DFT results

crystal & space group & case & functional & calculated band gap [eV] \\
\hline
Mn2SnMoO7 & Cm & +2% biaxial strain in the (001) plane & DFT-PBE & 0.5 \\